Formula; Case; Theory; Remark; Result
non-crystalline Ga2O3; Ga atom (bonded to 5 O at 1.87 to 1.96 Å) (the lower in coupling of 2 such), pristine, quenched model 3; HSE06 on r2SCAN geometries; "such values missed their lab check; a learned potential made the glass"; quadrupole interaction constant C_Q of the ⁷¹Ga nucleus -12.1 MHz
non-crystalline InGaZnO4; "Ga atom (bonded to 4 O; 3.57 Å from the defect) at interstitial H (charge -1; as a hydroxyl; nearest metals In at 2.6 Å, Zn at 2.6 Å, Ga at 2.7 Å, Ga at 2.8 Å and In at 3.0 Å)"; r2SCAN; "such values missed their lab check; a learned potential made the glass; metals trap two of the electrons, and in HSE06 such forms are almost never as stable as charge +1; includes a lasting rearrangement of the glass"; "quadrupole interaction constant C_Q of the ⁷¹Ga nucleus -13.4 MHz; quadrupolar asymmetry 0.41"
a-In–Ga–Zn–O with cation ratio In:Ga:Zn = 1:3:2; "Ga atom (bonded to 4 O; 3.68 Å from the defect) at interstitial H (charge -1; as H on metal; nearest metals Ga at 1.6 Å, Ga at 2.5 Å, Zn at 2.8 Å, Zn at 2.9 Å and Zn at 3.4 Å)"; LAK on r2SCAN geometries; "such values missed their lab check; a learned potential made the glass; usually not the lowest form at this charge; includes a lasting rearrangement of the glass"; quadrupole interaction constant C_Q of the ⁷¹Ga nucleus 19.8 MHz